formula & space group & system & functional & result \\
\hline
ordered Cd0.25Hg0.5Zn0.25Te & P-42m & substitutional B on the Zn site, site fraction 1/4 & DFT-r2SCAN & a 6.412 Å; unit-cell edge length c 6.436 Å; average of the 4 shortest interatomic distances from the doping site 2.344 Å; change in average atomic volume -1.397 % \\
HfAu4Ga & Cmmm & (100) face, film 7.3 angstroms in thickness & DFT-HSE06 & calculated bandgap energy 0.00 eV \\